DFT results

Q: What does r2SCAN give for RuCuP (Pmn2$_{1}$, #31)?
A: The bulk elastic modulus is 166 GPa.

Task: estimate the r2SCAN result for chromium(III) nitride (Cmcm, #63).
Answer: hole effective mass along the a axis 2.1 m0, effective mass of holes in the c direction 2.9 m0 and effective mass of holes in the b direction 3.4 m0

Q: What does r2SCAN give for La$_{3}$Ag$_{3}$Zn$_{8}$ (Immm, #71)?
A: The VLT (10 nm film) is 25 %, the width of the hyperbolic frequency range is 0.00 eV and the mean imaginary dielectric constant ε₂ due to interband transitions at wavelengths of 800 to 2500 nm is 54.

Q: What does r2SCAN give for Sr$_{3}$Mg$_{2}$Ag$_{7}$ (R$\bar{3}$m, #166)?
A: The ε$_{2}$^inter(0.5 eV) is 152, the ε$_{2}$^inter(0.75 eV) is 78, the ε$_{2}$^inter(1 eV) is 37, the ε$_{2}$^inter(1.25 eV) is 18, the ε$_{2}$^inter(1.5 eV) is 11 and the ε$_{2}$^inter(2 eV) is 6.0.

Task: estimate the r2SCAN+rVV10 result for Ba6AsTe2Cl3 (C2/m).
Answer: mean net atomic charge of Ba from Bader analysis 1.29 e, mean net atomic charge of As from Bader analysis -1.95 e, mean net atomic charge of Te from Bader analysis -1.49 e and mean net atomic charge of Cl from Bader analysis -0.94 e

Q: What does r2SCAN give for Cu3CoS4 (I-42m)?
A: The ε$_{2}$^inter(3 eV) is 3.2 and the ε$_{2}$^inter(5 eV) is 1.3.

Task: estimate the r2SCAN result for CsClF$_{2}$ (Pnnm, #58).
Answer: mean net atomic charge of Cs from Bader analysis 0.94 e, mean net atomic charge of Cl from Bader analysis 0.26 e and mean net atomic charge of F from Bader analysis -0.60 e

Task: estimate the r2SCAN result for Ta3AlN (Cmcm).
Answer: plasma frequency 4.38 eV, root mean square (RMS) electron velocity on the Fermi surface 5.05 ×10⁵ m/s, λ × ρ$_{0}$ 14.0 ×10⁻¹⁶ Ω m², ω$_{p}$,min 3.37 eV, largest intraband plasma frequency 5.63 eV and product of bulk resistivity and mean free path (ρ$_{0λ}$) along the optimal axis 9.19 ×10⁻¹⁶ Ω m²

Q: What does r2SCAN give for SrRhSi$_{3}$ (I4mm, #107)?
A: The small-sphere absorption in water over the 400–700 nm range is 19 μm²/μm³ and the small-sphere absorption in water over the 700–1350 nm range is 4.7 μm²/μm³.

Task: estimate the r2SCAN+rVV10 result for C$_{9}$H$_{10}$AgNO$_{3}$ (P2$_{1}$, #4).
Answer: density of states effective mass for electrons 3.6 m0, effective density of states at the conduction band edge at 300 K 1.7e+20 per cm³, ΔE to next CB 0.00 eV, m$_{h}$ 2.3 m0, effective hole mass for density of states calculations 2.2 m0 and 300 K effective density of valence-band states N$_{V}$ 8.2e+19 per cm³

Task: estimate the r2SCAN+rVV10 result for USe2Br (Cmcm).
Answer: shortest U–Se distance 2.83 Å and shortest U–Br distance 2.87 Å

Task: estimate the r2SCAN result for TiTaNb$_{2}$Mo (P2$_{1}$/m, #11).
Answer: elastic modulus c$_{11}$ 274 GPa, elastic modulus c$_{12}$ 139 GPa, elastic modulus c$_{13}$ 139 GPa, elastic modulus c$_{22}$ 270 GPa, elastic modulus c$_{23}$ 151 GPa and elastic modulus c$_{33}$ 255 GPa

Q: What does r2SCAN give for MoNi$_{12}$Ga$_{3}$ (P4/mmm, #123)?
A: The net magnetization is 0.1 μ_B/atom.

Task: estimate the r2SCAN result for K$_{3}$Sc$_{3}$SnS$_{8}$ (R$\bar{3}$m, #166).
Answer: density of states effective mass for electrons 0.50 m0, effective density of states at the conduction band edge at 300 K 8.9e+18 per cm³, ΔE to next CB 1.45 eV, m$_{h}$ 0.88 m0, effective hole mass for density of states calculations 2.0 m0 and 300 K effective density of valence-band states N$_{V}$ 7.1e+19 per cm³

Task: estimate the r2SCAN result for Ta2Nb5Cr (Pbam).
Answer: enthalpy of formation 0.1 eV atom⁻¹

Q: What does r2SCAN give for Rb$_{3}$LaNp$_{2}$O$_{9}$ (P$\bar{3}$m1, #164)?
A: The conduction-band effective mass parallel to the ab plane is 4.5 m0 and the electron effective mass along [001] is 25 m0.

Task: estimate the r2SCAN+rVV10 result for C$_{12}$H$_{14}$O$_{2}$S (P2$_{1}$, #4).
Answer: electron band mass 2.80 m0

Q: What does r2SCAN+rVV10 give for Ag(O$_{2}$)F$_{2}$ (C2/m, #12)?
A: The electron band mass is 3.90 m0.

Q: What does r2SCAN give for NaTl-type NaIn?
A: The shear elastic modulus is 17.4 GPa, the Young's modulus is 43.3 GPa, the Poisson ratio (ν) is 0.24, the ρ is 4.66 g/cc, the bulk modulus (K) is 28.1 GPa and the universal elastic anisotropy index is 1.1.
As measured, it has a density of 4.7 g/cm³ (B32).

Task: estimate the r2SCAN+U result for Sr2MnAmO6 (Fm-3m).
Answer: net magnetization 0.0 μ_B/atom

Q: What does r2SCAN shifted to the HSE06 gap give for bismuth zinc titanate (P4mm, #99)?
A: The photon energy at which the direct absorption coefficient reaches 1 μm⁻¹ is 3.41 eV, the theoretical absorption onset relative to the band gap is 0.84 eV, the photon energy at which the direct absorption coefficient reaches 10 μm⁻¹ is 3.66 eV, the direct absorption coefficient at 589 nm is 0.00 per μm and the ideal solar conversion efficiency of a 0.5 micron thick PV cell without phonon-assisted absorption is 1.2 %.

Task: estimate the r2SCAN with spin–orbit coupling result for indium(II) sulfide (Pnnm, #58).
Answer: valence-band spin splitting Δ$_{v}$ 0.00 meV, valence-band spin-splitting coefficient α 0.00 eV Å, spin splitting Δ$_{CB}$ 0.00 meV and spin-splitting strength α in the conduction band 0.00 eV Å

Q: What does r2SCAN+U shifted to the HSE06 gap give for RbCrF6 (R-3)?
A: The ordinary refractive index at 589 nm is 1.71 and the n (E ∥ c, λ = 589 nm) is 1.72.

Q: What does r2SCAN+U give for BaSr2CoF8 (P2/m)?
A: The mean Bader basin volume V$_{Bader}$ of Ba is 23.3 Å³, the mean Bader basin volume V$_{Bader}$ of Sr is 16.6 Å³, the mean Bader basin volume V$_{Bader}$ of Co is 10.3 Å³ and the mean Bader basin volume V$_{Bader}$ of F is 15.0 Å³.